With r²SCAN, we obtain for Zn$_3$BeTe$_4$ (P$\bar{4}$3m) (temperature: 300) a c-axis lattice thermal conductivity at room temperature from the Boltzmann transport equation with r2SCAN of 15.35 W/(m·K) and a κ$_L$(isotopically pure)/κ$_L$(natural) − 1 (r2SCAN, 300 K) of 5.6 %.
With r²SCAN, we obtain for NaAgZn$_4$Sc$_2$O$_8$ (R$\bar{3}$m) (temperature: 300) a c-axis lattice thermal conductivity at room temperature from the Boltzmann transport equation with r2SCAN of 5.42 W/(m·K).